| formula | space group | case | functional | surface formation energy [J/m2] |
|---|---|---|---|---|
| ZrIr₂Si | Cmcm | (001) slab, 13.8 Å film | r2SCAN | 2.9 |